Simulation summary

monoclinic HfO2 in P21/c, As on Hf's site, charge -2, spin 1/2, about C1 symmetry, nucleus: O with 3 Hf at 2.04 to 2.14 Å, 2.86 Å from the atom with the most spin / DFT-HSE06 (remark: this charge is never the stable one) / principal ¹⁷O hyperfine value (smallest in size) -12.0 MHz / principal ¹⁷O hyperfine value (middle in size) -12.1 MHz / principal ¹⁷O hyperfine value (largest in size) -16.3 MHz / core-polarization part of the isotropic ¹⁷O hyperfine coupling 0.76 MHz
C substituting for Si at the Σ9 (221)[1-10] symmetric tilt grain boundary in fluorite CoSi2, one solute atom per 1.27 nm² / RPBE (remark: not checked against measurements) / Rice-Wang change in the work of separation per solute atom (negative if embrittling) (solute left where the cleavage finds it) 0.15 eV
amorphous InGaZnO4 cooled from the melt at 3 K/ps, Ga atom (bonded to 4 O; 3.28 Å from the defect) at interstitial H (charge +1; as a hydroxyl; nearest metals Zn at 2.3 Å, Ga at 2.4 Å, In at 2.5 Å, In at 2.8 Å and Zn at 3.0 Å) / DFT-r2SCAN (remark: not checked against measurements; a learned potential made the glass; includes a lasting rearrangement of the glass; without the cell's charged background, about 0.2 eV higher per unit of positive charge; with the core hole its sign may differ) / initial-state Ga 1s binding-energy shift (relative to its element's mean in the defect-free film) 0.23 eV / initial-state Ga 1s binding-energy shift (relative to the same atom without the defect) 0.08 eV
SiH3N(CH3)2 adsorbed on the CH2CHCH2-precovered (1.7 nm⁻²), Ni/Si-terminated NiSi(111) surface, in-plane cell area 1.16 nm² / rev-vdW-DF2 (remark: this method missed its lab check on clean surfaces; an adsorbed state may be short-lived) / adsorption energy (negative if bound) -0.92 eV
short-circuited RuAl(110)/ZrO2(001)/RuAl(110) capacitor with a ferroelectric Pca2_1 film, 8-cation-layer monodomain film, abrupt interfaces, CsCl-type RuAl electrodes strained to match, cubic fluorite as the polarization reference / LDA on r2SCAN+rVV10 geometries (remark: the same calculation in HSE06 missed its lab check) / electron barrier (interface that the polarization points away from) 1.29 eV / electron barrier (interface that the polarization points toward) 1.46 eV / hole barrier (interface that the polarization points away from) 2.51 eV / hole barrier (interface that the polarization points toward) 2.34 eV
Si in Fd-3m, slip by 1/2[1-10] on (111), in the shuffle set, with 10×10²⁰ free electrons per cm³ / PBEsol on r2SCAN geometries (remark: not checked against measurements) / unstable stacking fault energy (relaxed only along the normal) 1305 mJ/m²
gas-phase dissociative ionization e⁻ + BH2(OMe) → BH2⁺ + OCH3 + 2 e⁻ / B2GP-PLYP-D3(BJ)//ωB97X-D3(BJ) (remark: not checked against measurements) / thermochemical threshold energy at 0 K 14.16 eV
GaAs(110) slab with each top Ga terminated by a single OH and each top As by a single H, Hf atom (in C6H18HfN3; bonded to 3 N, and to O of the surface) of the adsorbed product of the step O-H* + Hf(NMe2)4 → O-Hf(NMe2)3* + HNMe2, surface concentration Γ = 0.74 nm⁻² / PBEsol ΔSCF on r2SCAN+rVV10 geometries (remark: not checked against measurements; the surface is metastable, as it has a lower form; the product may have lower forms; less sure for a transition metal in a compound) / core-level Hf 4f7/2 binding-energy shift (relative to Hf bonded to 4 N in gaseous Hf(NMe2)4) -0.33 eV
bare Cu(111) surface, reaction C4H9S* → C4H9* + S* at a full inhibitor layer of butanethiol (bound by BuSH → C4H9S* + ½ H2; 6.1 per nm²), A = 1.48 nm² per cell / transition-state theory on r2SCAN+rVV10 (remark: this method missed its lab check on layers' densities and losses) / log10 of the prefactor of the forward reaction in s⁻¹ (250 °C) 13.0 / log10 of the rate constant of the forward reaction in s⁻¹ (250 °C) -1.6
free-standing monolayer 1H-MoS2 with a 21.8°, Mo-Mo-bonded 5-7 tilt boundary and one adsorbed Al atom, at the site where it adsorbs / r2SCAN+rVV10 / Bader charge of Al 1.60 e / Hirshfeld moment of Al 0.48 μB / net spin moment 3 μB / shortest Al-S distance 2.33 Å / shortest Al-Mo distance 2.75 Å
CaCu4In in F-43m, (001) top surface, current in that plane and perpendicular to [110], single crystal with fully diffuse surfaces / r2SCAN + a Boltzmann size-effect model (remark: not checked against measurements; its bulk resistivity comes from a calculation that missed its lab check) / thin-film resistivity at 295 K (5 nm thick) 22.2 μΩ cm / thin-film resistivity at 295 K (10 nm thick) 18.7 μΩ cm / thin-film resistivity at 295 K (20 nm thick) 16.6 μΩ cm
amorphous In-Ga-Zn oxide (In:Ga:Zn = 2:1:1), O atom (bonded to 2 In and 2 Ga; 3.54 Å from the defect) at interstitial H (charge -1; as a hydroxyl; nearest metals Ga at 2.4 Å, Zn at 2.5 Å, In at 2.6 Å, Zn at 2.7 Å and Ga at 3.1 Å) / LAK on r2SCAN geometries (remark: such values missed their lab check; a learned potential made the glass; metals trap two of the electrons, and in HSE06 such forms are almost never as stable as charge +1; includes a lasting rearrangement of the glass) / quadrupole coupling C_Q of ¹⁷O 2.02 MHz